First-principles data

Q: What does DFT-PBEsol give for Pt3Co2IrMo2 (Pmm2, orthorhombic) (remark: without LO-TO splitting)?
A: The highest optical phonon frequency at Γ is 247 1/cm.